tetragonal MnVFe2Co2Si2 (P-4m2) | RPBE | net spin moment 0.75 μ_B/atom
MoMn (Cmmm), (010) surface, 16.9 Å film | WC (remark: doubtful) | net spin moment 0.69 μ_B/atom
rhombohedral ordered FeSn0.25Si0.75 (R3) | PBE+rVV10L | net spin moment 0.51 μ_B/atom
rhombohedral KTiSe2 (11-20) (R3m), 3.7 Å thick | PBEsol | net spin moment 0.25 μ_B/atom
CuO, (101) film, about 8 Å thick, with S for the outermost O | AM05 (remark: doubtful: the cells may be in different spin or electronic states, so their differences needn't come from the stated change) | net spin moment 0.04 μ_B/atom
trigonal Cr2CN (0001) (P-3m1), 8.1 Å thick | WC | net spin moment 0.00 μ_B/atom
trigonal Fe3Co3NiPd2 (P31m) | PBEsol | net spin moment 1.58 μ_B/atom
orthorhombic Co3Pd (100) (Imm2), 5.1 Å thick | PBE | net spin moment 1.47 μ_B/atom